Simulation summary

Formula	Space group	Theory	Result
Au2Ga	I4/mmm	TM	energy of formation -0.12 eV/atom
tetragonal Al4FeMn	P4/mmm, no. 123	GGA-PBEsol	bulk modulus 153 GPa